Calculated properties

* tetragonal MgPd2Pt5 in I4/mmm: EAM (force field) volume 15 Å³/atom